First-principles data

Within PBEsol, a (101) slab of Tl2MnCl2Br4 (I4/mmm) (thickness t = 22.8 Å) is found to have a magnetization M of 0.33 μ_B/atom.